We ran DFT-r2SCAN on monoclinic Sm₃Pt₇Sb₄ (samarium platinum antimonide) in No. 12 and found that its electrons per atom (filled shells, Sb 5p) is 3.4 and its band centre from the Fermi level (filled shells, Sb 5p) is -4.11 eV.